Calculated properties

| formula | space group | method | ΔHf [eV/atom] |
|---|---|---|---|
| WMoSe3Te | P-3m1 | rev-vdW-DF2 | -0.47 |